Relaxed structures from a DFT study of the gas-phase ligand exchange WH2(O)F2 + SiH4 → WH3(O)F + SiH3F

They can include metastable forms and fragments. Learned potentials proposed many of the starting structures.

The reactants' complex (2 F, 6 H, 1 O, 1 Si and 1 W atoms, singlet), relaxed in ωB97X-D3(BJ):
11
pbc="F F F"
W -0.605 -1.304 0.703
F 1.267 -1.192 0.531
F -1.289 -1.324 -1.045
H -1.912 -0.276 1.021
H -0.38 -0.205 1.974
O -1.095 -2.627 1.6
Si 0.831 1.386 -0.971
H 1.163 0.314 -1.935
H 0.32 2.585 -1.676
H 1.984 1.726 -0.109
H -0.284 0.917 -0.091
